Computed values

alpha-cristobalite SiO₂ (101) surface, single silanol coverage 4.9 /nm², reaction O-SiH3* + N2H4 → O-SiH2(NHNH2)* + H2 (co-reactant's ligand exchange; following O-H* + SiH3(NiPr2) → O-SiH3* + HNiPr2; the grafted Si is bonded to one O of the surface), 1.63 nm² supercell by r²SCAN+rVV10 => Bader charge of the reacting O atom at the transition state -1.50 e, Bader charge of the reacting Si atom at the transition state 3.01 e, Bader charge of the reacting N atom at the transition state -1.07 e